* Ru$_2$CoAl$_4$ [R-3m]: MACE-MPA-0 (machine-learned potential) lowest optical phonon at the zone centre (negative if imaginary) 99.02 cm⁻¹